DFT results

lead zirconium titanium oxide (Pb2ZrTiO6) (space group No. 25) was studied in GGA-PBEsol (remark: doubtful: it includes the strain energy of another functional's geometry), where its formation energy equals -2.61 eV per atom.

wurtzite AlN was studied in r²SCAN (remark: doubtful: it includes the strain energy of another functional's geometry), where its formation energy equals -1.61 eV per atom. Experimentally, AlN (P63mc) has a formation enthalpy of -76.1 kcal/mol (298 K, dissociation pressure).

A freestanding sheet of BiSb5Te9 (space group No. 8) (1L nanosheet) was studied in r²SCAN+D3(BJ)-ATM (remark: doubtful: it includes the strain energy of another functional's geometry), where its formation energy equals -0.10 eV per atom.

Within PBE+D3(BJ), Bi2SeS2 (space group Pm) is found to have a formation energy of -0.44 eV per atom.

ilmenite-type SnZnO3 was studied in GGA-PBE, where its formation energy equals -1.48 eV per atom.

Within PET-MAD-S 1.6 (machine-learned potential), a freestanding sheet of Cu2Sb2Se5 (space group No. 164) (1L nanosheet) (remark: doubtful: it includes the strain energy of another functional's geometry) is found to have a formation energy of -0.16 eV per atom.

Al6Sb4AsP (space group No. 21) was studied in GGA-PBE, where its formation energy equals -0.25 eV per atom.

Within RPBE, tungsten titanium carbide (WTiC2) (space group No. 166) (remark: doubtful: it includes the strain energy of another functional's geometry) is found to have a formation energy of -0.44 eV per atom.

TiZrS2Se2 (space group No. 164) was studied in r²SCAN (remark: doubtful: it includes the strain energy of another functional's geometry), where its formation energy equals -1.54 eV per atom.

Within DFT-LDA, VBC (space group No. 187) is found to have a formation energy of -0.21 eV per atom.

AlGa3Sb2As2 (space group No. 6) was studied in optB88-vdW, where its formation energy equals -0.27 eV per atom.

Within PBE+D3(BJ), potassium strontium arsenide (K5Sr2As3) (space group No. 139) is found to have a formation energy of -0.71 eV per atom.